DFT results

- Fr5Br2I3 [C2/m]: r2SCAN+D3(BJ)-ATM volume 57 Å³/atom
- NiCu5Pt4Ir4 [P1]: r2SCAN meta-GGA volume 13 Å³/atom
- Rb3CsSe12 [P1]: r2SCAN meta-GGA volume 34 Å³/atom
- NiPdCo4 [Amm2]: PET-OMat-S (machine-learned potential) volume 12 Å³/atom